First-principles data

| formula | symmetry | case | theory | remark | result |
|---|---|---|---|---|---|
| beta-Ga2O3 | C2/m | vanadium (V, which isn't a vacancy) on Ga's site, on the Ga site with 6 O neighbours at a mean 2.00 Å, net spin 1 μB at charge +1 and 2 μB at charge 0 | DD-r2SCAN | the host also self-traps holes; such values missed their lab check | FWHM at 0 K of the luminescence from hole capture by a centre of charge 0 0.59 eV |
| 4H-silicon carbide | P63mc, no. 186 | pair made of phosphorus on the carbon site and hydrogen in an interstitial position, on the quasi-cubic site of C, net spin 1 μB at charge +1 and 0 μB at charge 0, in a metastable form at charge +1 | r²SCAN | one charge is never the lowest (negative U); such values missed their lab check | PL band width W(0 K) for electron capture by the +1 state 0.52 eV |
| monoclinic hafnium dioxide | - | pair made of tungsten on the hafnium site and a vacant oxygen site, on the O site with 4 Hf neighbours at a mean 2.20 Å, net spin 2 μB at charge +2 and 1 μB at charge +1, in a metastable form at charge +2 | HSE06 | such values missed their lab check | PL band width W(0 K) for electron capture by the +2 state 0.48 eV |
| diamond cubic Si | Fd-3m | C on Si's site next to interstitial Co, net spin 2 μB at charge +1 and 1 μB at charge 0 | HSE06 | the pair isn't bound at some charges; such values missed their lab check | FWHM at 0 K of the luminescence from hole capture by a centre of charge 0 0.15 eV |
| wurtzite AlN | P63mc | C on N's site next to a vacancy of Al, net spin 0 μB at charge -2 and 1 μB at charge -3, in a metastable form at charge -2 | r²SCAN | the pair isn't bound at some charges; such values missed their lab check | PL band width W(0 K) for electron capture by the -2 state 0.46 eV; FWHM at 0 K of the luminescence from hole capture by a centre of charge -3 0.44 eV |
| HfZrO4 (HZO) | Pc, no. 7 | pair made of yttrium on the zirconium site and a vacant oxygen site, on the O site with 1 Hf + 2 Zr neighbours at a mean 2.11 Å, net spin 1 μB at charge 0 and 0 μB at charge -1, in a metastable form at charge -1 | DD-r2SCAN | the pair isn't bound at some charges; the host also self-traps holes; such values missed their lab check | FWHM at 0 K of the luminescence from hole capture by a centre of charge -1 0.50 eV |